- bulk HfF4 (space group C2/c), etch reaction HfF4(s) + HNMe2(g) → HfF3(NMe2)(g) + HF(g): ωB97M-V//r²SCAN+rVV10 (remark: only r2SCAN+rVV10 has a lab check's verdict) overall reaction energy, normalized per atom removed 3.87 eV
- ScF₃(100) slab at its fivefold-coordinated site, reaction Sc* + 3 F* + 3 CH3OH(g) → Sc vacancy + Sc(OCH3)3(g) + 3 HF(g) at a top Sc atom (originally bonded to 5 F), 1.62 nm² surface cell: HSE06-D3(BJ)//r²SCAN+rVV10 (remark: r2SCAN+rVV10 missed its lab check on which materials etch; the vacancy's form may be peculiar to r2SCAN+rVV10) overall reaction energy, normalized per atom removed 7.35 eV
- bulk HfO₂ crystal (space group P21/c), etch reaction HfO2(s) + 4 CH3COOH(g) → Hf(CH3COO)4(g) + 2 H2O(g): r²SCAN+rVV10 overall reaction energy, normalized per atom removed 0.25 eV
- amorphous-phase Al₂O₃, θ(F) = 7.2 nm⁻², reaction Al* + 3 F* + 2 SiBr4(g) → Al vacancy + AlFBr2(g) + 2 SiFBr3(g) at a top Al atom (originally bonded to 2 O and 2 F), 1.11 nm² surface cell: RPBE//r²SCAN+rVV10 (remark: r2SCAN+rVV10 missed its lab check on which materials etch; one patch of a glass that a learned potential made; the surface is metastable, as it has a lower form) overall reaction energy, normalized per atom removed 1.23 eV
- bare bixbyite In₂O₃(111) surface, reaction In* + 3 H(Me2amd)(g) → In vacancy holding 3 H + In(Me2amd)3(g) (Me2amd = N,N'-dimethylacetamidinate) at a top In atom (originally bonded to 5 O), 1.78 nm² surface cell: r²SCAN+rVV10 (remark: this method missed its lab check on which materials etch) overall reaction energy, normalized per atom removed -0.04 eV
- β-ZrF4(-111), reaction Zr* + 4 F* + 2 HCl(g) → Zr vacancy + ZrF2Cl2(g) + 2 HF(g) at a top Zr atom (originally bonded to 6 F), 1.80 nm² cell: ωB97M-V//r²SCAN+rVV10 (remark: r2SCAN+rVV10 missed its lab check on which materials etch) overall reaction energy, normalized per atom removed 3.18 eV
- F-terminated m-HfO₂(1̄11) (18.3 F nm⁻²), reaction Hf* + 4 F* + HBr(g) → Hf vacancy + HfF3Br(g) + HF(g) at a top Hf atom (originally bonded to already come out onto the surface, 6.3 Å from its site, and has 6 F), 1.31 nm² supercell with the surface rebuilt: rev-vdW-DF2//r²SCAN+rVV10 (remark: r2SCAN+rVV10 missed its lab check on which materials etch; the surface has many rebuilt forms, and lower ones may exist; the surface is metastable, as it has a lower form) overall reaction energy, normalized per atom removed 2.46 eV
- alpha-AlF₃ (011̄2), 5-fold coordinated site, reaction Al* + 3 F* + 2 Sn(acac)2(g) → Al vacancy + AlF(acac)2(g) + 2 SnF(acac)(g) at a top Al atom (originally bonded to 5 F), 1.92 nm² surface cell: r²SCAN+rVV10 (remark: this method missed its lab check on which materials etch) overall reaction energy, normalized per atom removed 4.13 eV
- bulk NiCl2 (space group R-3m), etch reaction NiCl2(s) + 2 PMe3(g) → NiCl2(PMe3)2(g): r²SCAN+rVV10 (remark: another spin state is close in energy) overall reaction energy, normalized per atom removed -0.77 eV
- CuCl₂(001) facet, reaction Cu* + 2 Cl* + 2 Hdmae(g) → Cu vacancy + Cu(dmae)2(g) + 2 HCl(g) (dmae = 2-dimethylaminoethoxide) at a top Cu atom (originally bonded to 4 Cl), 1.67 nm² surface cell: rev-vdW-DF2//r²SCAN+rVV10 (remark: r2SCAN+rVV10 missed its lab check on which materials etch; a lower magnetic state may exist; its electronic state is in doubt) overall reaction energy, normalized per atom removed 2.94 eV
- bulk LaF₃ crystal (space group P-3c1), etch reaction LaF3(s) + 3 HNMe2(g) → La(NMe2)3(g) + 3 HF(g): HSE06-D3(BJ)//r²SCAN+rVV10 (remark: only r2SCAN+rVV10 has a lab check's verdict) overall reaction energy, normalized per atom removed 8.76 eV
- GaF₃(011̄2) slab at its fivefold-coordinated site, reaction Ga* + 3 F* + 3 HCl(g) → Ga vacancy + GaCl3(g) + 3 HF(g) at a top Ga atom (originally bonded to 5 F), 2.01 nm² surface cell: RPBE//r²SCAN+rVV10 (remark: r2SCAN+rVV10 missed its lab check on which materials etch) overall reaction energy, normalized per atom removed 1.20 eV
- LaCl3(10-10), reaction La* + 3 Cl* + HI(g) → La vacancy + LaCl2I(g) + HCl(g) at a top La atom (originally bonded to 8 Cl), 1.96 nm² cell: ωB97M-V//r²SCAN+rVV10 (remark: r2SCAN+rVV10 missed its lab check on which materials etch) overall reaction energy, normalized per atom removed 5.47 eV
- bulk HfF4 (space group C2/c), etch reaction HfF4(s) + 2 CO(g) → HfF4(CO)2(g): RPBE//r²SCAN+rVV10 (remark: only r2SCAN+rVV10 has a lab check's verdict) overall reaction energy, normalized per atom removed 0.33 eV
- MgF₂(110) facet, reaction Mg* + 2 F* + 2 SiH4(g) → Mg vacancy + MgH2(g) + 2 SiH3F(g) at a top Mg atom (originally bonded to 5 F), 1.58 nm² surface cell: ωB97M-V//r²SCAN+rVV10 (remark: r2SCAN+rVV10 missed its lab check on which materials etch) overall reaction energy, normalized per atom removed 7.01 eV
- MnCl₂(101̄4) facet, reaction Mn* + 2 Cl* + Hacac(g) → Mn vacancy + MnCl(acac)(g) + HCl(g) at a top Mn atom (originally bonded to 5 Cl), 1.58 nm² surface cell: RPBE//r²SCAN+rVV10 (remark: r2SCAN+rVV10 missed its lab check on which materials etch) overall reaction energy, normalized per atom removed 1.11 eV
- bulk Cu₂O crystal (space group Pn-3m), etch reaction 1/2 Cu2O(s) + Hacac(g) → Cu(acac)(g) + 0.5 H2O(g): r²SCAN+rVV10 overall reaction energy, normalized per atom removed 2.02 eV
- bulk PbF₂ crystal (space group Fm-3m), etch reaction PbF2(s) + CH4(g) → PbF(CH3)(g) + HF(g): ωB97M-V//r²SCAN+rVV10 (remark: only r2SCAN+rVV10 has a lab check's verdict) overall reaction energy, normalized per atom removed 4.02 eV
- fluorinated w-ZnO(101̄0) (11.9 F/nm²), reaction Zn* + 2 F* + N2H4(g) → Zn vacancy + ZnF2(N2H4)(g) at a top Zn atom (originally bonded to 4 F and 1 O), 1.34 nm² surface cell: RPBE//r²SCAN+rVV10 (remark: not checked against measurements; the surface is metastable, as it has a lower form) overall reaction energy, normalized per atom removed 0.71 eV
- YF₃(010) facet, reaction Y* + 3 F* + 2 HNMe2(g) → Y vacancy + YF(NMe2)2(g) + 2 HF(g) at a top Y atom (originally bonded to 8 F), 1.66 nm² surface cell: r²SCAN+rVV10 (remark: this method missed its lab check on which materials etch) overall reaction energy, normalized per atom removed 9.42 eV
- amorphous-state AlOF, reaction Al* + 3 F* + SiCl4(g) → Al vacancy + AlF2Cl(g) + SiFCl3(g) at a top Al atom (originally bonded to 4 F and 2 O), 1.39 nm² supercell with the surface rebuilt: HSE06-D3(BJ)//r²SCAN+rVV10 (remark: r2SCAN+rVV10 missed its lab check on which materials etch; one site of one small amorphous model) overall reaction energy, normalized per atom removed 5.00 eV
- fluorinated β-Ga₂O₃ (010) surface with an F coverage of 11.6 nm⁻², reaction Ga* + 3 F* + 3 HBr(g) → Ga vacancy + GaBr3(g) + 3 HF(g) at a top Ga atom (originally bonded to 3 F and 2 O), 1.37 nm² surface cell: HSE06-D3(BJ)//r²SCAN+rVV10 (remark: r2SCAN+rVV10 missed its lab check on which materials etch; the surface is metastable, as it has a lower form) overall reaction energy, normalized per atom removed 2.54 eV
- CaF₂(111) facet, reaction Ca* + 2 F* + HBr(g) → Ca vacancy + CaFBr(g) + HF(g) at a top Ca atom (originally bonded to 7 F), 1.52 nm² surface cell: r²SCAN+rVV10 (remark: this method missed its lab check on which materials etch) overall reaction energy, normalized per atom removed 6.17 eV
- bulk NiO (space group Fm-3m), etch reaction NiO(s) + 2 H(Me2amd)(g) → Ni(Me2amd)2(g) + H2O(g) (Me2amd = N,N'-dimethylacetamidinate): ωB97M-V//r²SCAN+rVV10 (remark: only r2SCAN+rVV10 has a lab check's verdict) overall reaction energy, normalized per atom removed 1.61 eV
- bulk Ru (space group P63/mmc), etch reaction Ru(s) + Hhfac(g) → Ru(hfac)(g) + 0.5 H2(g): RPBE//r²SCAN+rVV10 (remark: only r2SCAN+rVV10 has a lab check's verdict; another spin state is close in energy) overall reaction energy, normalized per atom removed 4.25 eV
- bulk AgCl crystal (space group Fm-3m), etch reaction AgCl(s) + CH4(g) → Ag(CH3)(g) + HCl(g): rev-vdW-DF2//r²SCAN+rVV10 (remark: only r2SCAN+rVV10 has a lab check's verdict) overall reaction energy, normalized per atom removed 3.33 eV
- MgCl₂(101̄4) facet, reaction Mg* + 2 Cl* + 2 CH4(g) → Mg vacancy + Mg(CH3)2(g) + 2 HCl(g) at a top Mg atom (originally bonded to 5 Cl), 1.56 nm² surface cell: ωB97M-V//r²SCAN+rVV10 (remark: r2SCAN+rVV10 missed its lab check on which materials etch) overall reaction energy, normalized per atom removed 7.93 eV